* CaCu₂Ga₃ (P6/mmm, #191): hybrid DFT (HSE06) (remark: doubtful: it includes the strain energy of another functional's geometry) formation energy -0.33 eV/atom
* KNa₂Cu₃P₂ (R3̄m, #166): PET-OMAD-S (machine-learned potential) (remark: without LO-TO splitting) highest zone-center phonon 386 cm-1
* rutile-type iridium(IV) oxide, shear strain of +3.38% between the [100] and [001] directions: MACE-MPA-0 (machine-learned potential) lowest optical phonon at the zone centre (negative if imaginary) 131.4 cm⁻¹
* LaNaOTe (P4/nmm, #129): DFT (r2SCAN) (remark: doubtful) hole mass (harmonic mean over directions) 0.665 m_e
* PdAuAgIn₂ (P3m1, #156), fixed NiAuAgIn₂ cell: DFT (PBEsol) density of states within about 0.2 eV of the Fermi level 0.370 states/eV per atom
* Ag₂RuBr₆ (Fm3̄m, #225): PBEsol+SOC (remark: not the ground state) magnetic moment 0.21 μB/atom
* lithium orthoarsenate (I4̄2m, #121): DSH computed smallest direct gap 9.152 eV
* γ-copper monoiodide, at 1 GPa: DFT (PBEsol) shear modulus (Hill average) 16.45 GPa, Young's modulus (Hill average) 44.90 GPa, elastic constant C11 67.97 GPa, elastic constant C12 49.11 GPa, elastic constant C44 23.86 GPa [measured: CuI (sphalerite, F-43m) at ambient pressure: C11 = 45.1 GPa, C12 = 30.7 GPa, C44 = 18.2 GPa]
* SrPdAs (P6₃/mmc, #194), fixed SrPdP cell: DFT (r2SCAN) mean distance to the nearest neighbour 2.680 Å, mean distance from the As site to its 3 nearest neighbours 2.385 Å
* HfW₃C₂As₂ (P3m1, #156): OFR2 computed band gap 0.00 eV
* Ba₂C₂Te (C2/m, #12): HISS computed band gap 2.47 eV
* ordered Sr₀.₅Ca₁.₅Zn (P4/mmm, #123): DFT (r2SCAN) volume 32.0 Å³/atom
* CsNa2RhCl6 (R-3): DFT (r2SCAN) (remark: without LO-TO splitting) highest zone-center phonon 310 cm-1
* V2NbNi (P4/mmm): MACE-MPA-0 (machine-learned potential) formation energy 0.00 eV/atom
* Ti₂W₂Co₂CuPt (Fmmm, #69): HSEsol density of states within about 0.4 eV of the Fermi level 0.607 states/eV per atom, highest zone-centre vibration of the computed cell 343.1 cm⁻¹, energy of mixing from TiWCoPt and TiWCoCu in the Pmmm structure 13.43 meV/atom
* ordered Hg₀.₈Zn₀.₂S (I4̄m2, #119): r2SCAN+D3(BJ) computed smallest direct gap 0.186 eV
* HgF2 (Fm-3m): DFT (PBEsol) Poisson's ratio (Hill average) 0.435, longitudinal speed of sound in a polycrystal 3.596 km/s, elastic Debye temperature 170.7 K
* Cu2SnSiO6 (Pmm2), +2.25% shear strain between [100] and [010]: SCAN (remark: not the ground state) magnetic moment 0.20 μB/atom
* hcp metallic silver (P6₃/mmc, #194), +2% biaxial strain parallel to (112̄0), zero out-of-plane strain: DFT-LDA (remark: without LO-TO splitting) highest zone-center phonon 173 cm-1
* PdNiCu4 (P4/mmm): hybrid DFT (HSE06) density of states within about 0.2 eV of the Fermi level 0.298 states/eV per atom
* ordered ZrS₀.₅Se₁.₅ (P3̄m1, #164): BEEF-vdW formation energy -1.41 eV/atom
* YRh₂Sn (I4/mmm, #139): hybrid DFT (HSE06) (remark: without LO-TO splitting) highest zone-center phonon 214 cm-1
* GaBP₂ (R3m, #160): MACE-MPA-0 (machine-learned potential) lowest optical phonon at the zone centre (negative if imaginary) 118.3 cm⁻¹
* LuNiF₆ (R3̄, #148), fixed LuRhF₆ cell: DFT (PBEsol) (remark: without LO-TO splitting) highest zone-center phonon 586 cm-1
* GaGe3C3N (Pm), on the lattice of GaSi3C3N: DFT (r2SCAN) lowest optical phonon at the zone centre (negative if imaginary) 148.3 cm⁻¹, mean electronic relative permittivity 6.501, long-wavelength refractive index (mean over directions) 2.550
* ZrMoZn4 (F-43m), +1% biaxial strain in the (111) plane, other dimensions held: DFT (r2SCAN) (remark: without LO-TO splitting) highest zone-center phonon 311 cm-1
* MnGa₂S₂Se₂ (P1, #1): SevenNet-l3i5 (machine-learned potential) formation energy -0.63 eV/atom
* RuPt₂Au (P4/mmm, #123): LAK volume 16.3 Å³/atom
* PbZn₃Se₂Te₂ (Amm2, #38): hybrid DFT (HSE06) computed band gap 1.56 eV
* KSrP (F4̄3m, #216): DFT-LDA electron effective mass 0.23 m_e
* IrCu8 (I4/mmm): DFT (r2SCAN) (remark: without LO-TO splitting) highest zone-center phonon 242 cm-1
* BaSrSc₄In₂Ga₂ (Amm2, #38): DFT (PBEsol) volume 27.0 Å³/atom